Computed values

Task: estimate the r²SCAN result for orthorhombic MgRuB [#70].
Answer: formation energy per atom -0.28 eV per atom

Task: estimate the r²SCAN result for trigonal LiIn(TeO3)2 [#143].
Answer: formation energy per atom -1.45 eV per atom

Task: estimate the r²SCAN result for Mg3NiZnSn3 [Cm].
Answer: formation energy per atom -0.14 eV per atom

Task: estimate the r²SCAN result for Ba2SrWO6 [C2/m].
Answer: formation energy per atom -3.00 eV per atom

Task: estimate the r²SCAN+rVV10 result for orthorhombic rubidium metasilicate [#63].
Answer: formation energy per atom -2.52 eV per atom
When Rb2SiO3 (phase not stated) is measured, the formation enthalpy is -365.1 kcal/mol, or -2.639 eV/atom (298 K).

Q: What does r²SCAN give for rhombohedral LiMgBe3Al [#160]?
A: The formation energy per atom is 0.06 eV per atom.

Q: What does r²SCAN give for tetragonal Ti4Mo3Zn [#99]?
A: The formation energy per atom is -0.13 eV per atom.

Task: estimate the r²SCAN+rVV10 result for SrAu2 [Imma].
Answer: formation energy per atom -0.76 eV per atom

Task: estimate the r²SCAN result for half-Heusler HfIrSb [#216].
Answer: formation energy per atom -1.05 eV per atom

Task: estimate the r²SCAN result for monoclinic CuAsP [#14].
Answer: formation energy per atom -0.05 eV per atom

Task: estimate the r²SCAN+rVV10 result for K4CdZnPb2 [C2/m].
Answer: formation energy per atom -0.22 eV per atom

Q: What does r²SCAN give for tetragonal V2Fe4H [#123]?
A: The formation energy per atom is -0.09 eV per atom.

Q: What does r²SCAN give for cubic Nb3Cd [#223]?
A: The formation energy per atom is 0.16 eV per atom.

Q: What does GGA-PBEsol give for hexagonal SrPd3B2 [#191]?
A: The formation energy per atom is -0.36 eV per atom.

Q: What does rev-vdW-DF2 give for monoclinic ordered NbSe1.5S1.5 [#6]?
A: The formation energy per atom is -0.79 eV per atom.

Task: estimate the r²SCAN result for trigonal Ra3Au [#164].
Answer: formation energy per atom -0.37 eV per atom

Task: estimate the optB86b-vdW result for orthorhombic rubidium stannate [#36].
Answer: formation energy per atom -1.75 eV per atom

Task: estimate the r²SCAN+rVV10 result for monoclinic KAlH2F2 [#7].
Answer: formation energy per atom -1.95 eV per atom

Q: What does r²SCAN give for cubic Rh2CoGa [#225]?
A: The formation energy per atom is -0.37 eV per atom.

Q: What does r²SCAN+rVV10 give for monoclinic NaLaSnSe4 [#4]?
A: The formation energy per atom is -1.30 eV per atom.

Q: What does r²SCAN+rVV10 give for tetragonal RbAuP [#129]?
A: The formation energy per atom is -0.37 eV per atom.

Q: What does r²SCAN+rVV10 give for tetragonal PbS3 [#113]?
A: The formation energy per atom is -0.25 eV per atom.

Task: estimate the r²SCAN result for monoclinic CsRb2LuF6 [#14].
Answer: formation energy per atom -3.55 eV per atom

Q: What does r²SCAN give for tetragonal TlCrF4 [#123]?
A: The formation energy per atom is -2.74 eV per atom.